At the DFT (LDA) level, a CuInP2S6-type CuAlP2S6 monolayer (uniform polarization reversal at fixed lattice) (remark: not checked against measurements) shows a ferroelectric switching barrier of 121.73 meV per 10-atom cell.